Within RPBE, one Au adatom on strained Mo(110) (ε_xx = ε_yy = +3%) (remark: not checked against measurements) is found to have a hopping diffusion barrier E_hop along the lowest-barrier direction of 0.163 eV. Within r2SCAN, vacancy-mediated Os diffusion in vanadium nitride (P-6m2) (on N's site, paired with a vacancy of N) (remark: not checked against measurements; activation energies built on it missed their lab check) is found to have a barrier to migration parallel to the (001) plane of 3.93 eV, an upper bound on the migration barrier for three-dimensional diffusion of 3.97 eV and an E_saddle,max (solute hops) − E_min (solute–vacancy pair) of 3.93 eV. B interstitial in a-Ni50Ta50 (relaxed from the largest voids, mean over sites) was studied in RPBE on r²SCAN geometries (remark: the same calculation in r2SCAN missed its lab check; a learned potential made the glass; single hops understate the barrier to diffusion), where its minimum single-hop barrier equals 1.06 eV. polar orthorhombic (Pca21) Hf0.5Zr0.5O2 with Ca on 6.25% of the cation sites and compensating vacancies on 3.12% of the O sites ((001) film at +2% biaxial strain, one quasi-random Hf15Zr15Ca2O62 cell, uniform polarization reversal with oxygen crossing the cation planes, through Pbcm) was studied in r²SCAN+rVV10, where its V/N_cation at the transition state equals 33.86 Å3 and its calculated electronic band gap (at the transition state) equals 3.7 eV.